First-principles data

1. Fe2Pd3 in Cmcm, spins 90° spiral: DFT (PBEsol) calculated band gap Eg 0.00 eV
2. dimanganese boride in I4/mcm, at a pressure of 6 GPa: TASK calculated band gap Eg 0.00 eV; vs measured: Mn2B (phase not stated) at ambient pressure: band gap 0 eV (a metal, no gap)